Simulation summary

Formula & Space group & Case & Theory & Remark & E − E$_{rocksalt}$ [meV per atom] \\
\hline
yttrium(III) nitride & P6$_{3}$/mmc, no. 194 & - & PBEsol & - & 124.2 \\
delta′-niobium(III) nitride & - & optimized from the NiAs prototype & PET-OMAD-S (machine-learned potential) & - & 0.50 \\
TlI-type silver monochloride & Cmcm, no. 63 & - & SevenNet-l3i5 (machine-learned potential) & - & 30.72 \\
PbSe & Cmcm & - & LDA & doubtful: it includes the strain energy of another functional's geometry & 44.16 \\
germanium(II) selenide & P6$_{3}$mc, no. 186 & - & revTPSS & doubtful: it includes the strain energy of another functional's geometry & 160.2 \\
vanadium(III) nitride & P6$_{3}$/mmc, no. 194 & - & PET-OMAD-S (machine-learned potential) & - & -96.26 \\
B4 magnesium monoxide & - & - & LDA & doubtful: it includes the strain energy of another functional's geometry & 142.5 \\
orthorhombic GeS & Pnma & - & RPBE & doubtful: it includes the strain energy of another functional's geometry & -44.81 \\